Formula & Space group & System & Theory & Remark & Result \\
\hline
hexagonal SrBaO$_{2}$ & P-6m2 & chlorine-for-oxygen substitution, sublattice concentration 1/18 & GGA-PBEsol & - & computed largest E$_{g}$ near the Fermi energy 2.656 eV; computed energy gap between occupied and unoccupied states 0.000 eV \\
rhombohedral Mg$_{2}$Cu$_{7}$Ca$_{3}$ & R-3m & - & N12 & - & cell volume per atom 18 Å3/atom \\
trigonal Al$_{6}$Au$_{3}$Co & P3m1 & cadmium-for-gold substitution (next to 7 Al), sublattice concentration 1/12 & r2SCAN meta-GGA & - & a-axis lattice constant 4.252 Å; lattice parameter c 10.48 Å; average distance from the impurity site to the 7 nearest atoms 2.724 Å; relative change in volume per atom 0.879 % \\
NbAs2 & C2/m & (100) surface, 12.2 Å film & DFT-LDA & - & E$_{vac}$ − E$_{F}$ 5.0 eV \\
monoclinic AgAu$_{5}$Pd$_{6}$ & P2/m & - & HSE06 hybrid DFT & - & computed energy gap 0.0 eV \\
cubic BiInTi$_{6}$ & Pm-3 & neutral bismuth on the titanium site, 32 atoms/cell & HSE06 hybrid DFT & - & density of states N(E) averaged over approximately E$_{F}$ ± 0.4 eV 0.928 states/eV per atom \\
(110)-oriented tetragonal CoRhNb$_{2}$ surface & P4/mmm & 5.9 Å thick layer & r2SCAN meta-GGA & - & E$_{vac}$ − E$_{F}$ 4.2 eV \\
monoclinic LaSeO$_{3}$F & P2$_{1}$/m & - & GGA-PBEsol & without LO-TO splitting & highest-frequency Γ mode without LO–TO splitting 820 1/cm \\